When WS2 (P63/mmc, no. 194) (biaxially strained by +4.5% in the (0001) plane, cell otherwise fixed) is calculated with HSE06@PBE (remark: doubtful: the step to a band edge, which was taken from another method's bands, may not hold here), the calculated band gap is 1.0 eV. Experimentally, unstrained WS2 (P63/mmc) has a band gap of 1.35 eV (indirect).